Formula & Space group & System & Method & Remark & net spin magnetic moment per cell [μB] & Maximum site-projected spin moment [μB] \\
\hline
Cd2HgS3 & Cm & Sb substituting for S (next to 2 Cd and 2 Hg), 1 in 15 & PBEsol+D3 & doubtful & 0.000 & 0.000 \\
In4GaP5 & Cm & neutral gallium-on-phosphorus antisite defect (site 2 of 5), simulation box of 30 atoms & LDA & doubtful & 0.193 & 0.052 \\
YScAl4N6 & Cm & C substituting for N (next to 2 Al), 16.7% C & PBE & - & 1 & 0.325 \\
In2Ga6Se5S3 & P3m1 & cadmium-for-gallium substitution (site 2 of 6), dopant: Cd, 5.56% & LDA & doubtful & 0.000 & 0.000 \\
tungstia & Cmcm & neutral interstitial hydrogen, simulation box of 32 atoms & MS2 & - & 1 & 0.387 \\
Al2AsSb & R3m & neutral arsenic-site vacancy, simulation box of 28 atoms & revPBE+D3(BJ) & doubtful: the moment doesn't fit the electron count, so bands are partly filled on this k-mesh & 0.629 & 0.149 \\
Ti3VO8 & Cmmm & bismuth-for-titanium substitution (site 1 of 2), sublattice concentration 1/6 & LAK & - & 1 & 0.995 \\
Rb2MnS2 & Ibam & neutral interstitial hydrogen, simulation box of 30 atoms & r2SCAN+rVV10 & not the ground state & 29 & 4.217 \\
MoCoSi & F-43m & Al substituting for Si, 12.5% Al & BLYP & - & 4.698 & 0.457 \\
wurtzite AlN & P63mc & Ge substituting for Al, under +2.4% of biaxial strain in the (0001) plane, 1 in 36 & LDA & doubtful: the moment doesn't fit the electron count, so bands are partly filled on this k-mesh & 0.778 & 0.329 \\
rhombohedral Bi2Se3 & R-3m & As substituting for Se (3-fold site), 4.76% As & r2SCAN+rVV10 & doubtful: the moment doesn't fit the electron count, so bands are partly filled on this k-mesh & 0.779 & 0.101 \\
HfZr2TiO8 & I-4 & neutral Hf vacancy, 48-atom cell & RPBE & - & 4 & 0.746 \\
GaAl3P3As & Cm & neutral phosphorus-site vacancy (next to 2 Al and 2 Ga), biaxial ε∥ = -1%, (001) plane in the ordered lattice's basis, cell size 32 atoms & LDA & doubtful & 0.159 & 0.029 \\
InGa4AlP6 & R3 & lead-for-gallium substitution (site 1 of 2), sublattice concentration 1/8 & PBEsol & doubtful & 0.248 & 0.029 \\
tetragonal germanium(IV) oxide & - & iron-for-germanium substitution, dopant: Fe, 25% & r²SCAN & - & 2 & 1.718 \\
Si4Ge3Sn & Pm & neutral silicon self-interstitial, biaxial ε∥ = +0.75%, (100) plane in the ordered lattice's basis, cell size 32 atoms & PBEsol & - & 0.000 & 0.000 \\
GeSiO4 & Cmmm & neutral germanium-site vacancy, biaxially strained by +1.6% in the (001) plane (tetragonal {001}), cell of 24 atoms & PBEsol & doubtful: the moment doesn't fit the electron count, so bands are partly filled on this k-mesh & 3.227 & 0.490 \\
LiNO3 & R-3c & neutral Li vacancy, 40-atom cell & PBEsol+D3 & - & 1 & 0.057 \\
gamma-gallium monoselenide & - & neutral gallium-on-selenium antisite defect (site 1 of 2), 28-atom simulation cell, +2% equibiaxial strain parallel to (0001) & PBE+D3(BJ) & - & 1 & 0.085 \\
In3Ga4AlP8 & Pm & ruthenium-for-gallium substitution (site 2 of 4), sublattice concentration 1/8 & HSE06+D3(BJ) & doubtful & 0.500 & 0.274 \\
tetragonal strontium titanium trioxide & I4/mcm & indium-for-titanium substitution, sublattice concentration 1/8 & vdW-DF & doubtful & 0.144 & 0.009 \\
Sc4InN5 & I4/mmm & zinc-for-indium substitution, sublattice concentration 1/5 & PBE & doubtful & 0.479 & 0.065 \\
Sc3InN4 & Pm-3m & neutral scandium-site vacancy, simulation box of 32 atoms & PBE & doubtful: the moment doesn't fit the electron count, so bands are partly filled on this k-mesh & 1.469 & 0.132 \\
Na6AsPS8 & P-4 & neutral arsenic-on-sulfur antisite defect (next to 1 P), simulation box of 32 atoms & LAK & - & 1 & 0.365 \\
GeSi4 & Cm & magnesium-for-silicon substitution (site 1 of 8), sublattice concentration 1/24 & PBE & doubtful: the moment doesn't fit the electron count, so bands are partly filled on this k-mesh & 0.874 & 0.058 \\
beta-trisilicon tetranitride & - & neutral interstitial hydrogen, simulation box of 28 atoms & PBEsol & doubtful: the run may have ended in a false, metastable or unconverged electronic or spin state & 0.000 & 0.000 \\
lithium hexafluoroniobate & R-3 & molybdenum-for-niobium substitution, sublattice concentration 1/4 & LDA & doubtful: it relaxed to a cell whose proportions differ from the given one's by over 8% & 1 & 0.722 \\
MgZnRh4O8 & F-43m & neutral rhodium-site vacancy, simulation box of 28 atoms & LDA & doubtful & 0.002 & 0.000 \\
InAl3O6 & R3 & Hg substituting for Al (site 2 of 3), 1 in 12 & PBE & - & 1 & 0.153 \\
Al3PAs2 & Imm2 & neutral aluminum-site vacancy (next to 3 As and 1 P), simulation box of 54 atoms & PBEsol & doubtful: the moment doesn't fit the electron count, so bands are partly filled on this k-mesh & 1.25 & 0.153 \\
Ca3PbF8 & P4/mmm & bismuth-for-lead substitution, sublattice concentration 1/4 & PBE+D3(BJ) & doubtful & 1 & 0.393 \\
Cd5BeS3Se3 & P3m1 & phosphorus-for-sulfur substitution (site 1 of 3), sublattice concentration 1/12 & RPBE & doubtful: the moment doesn't fit the electron count, so bands are partly filled on this k-mesh & 0.556 & 0.123 \\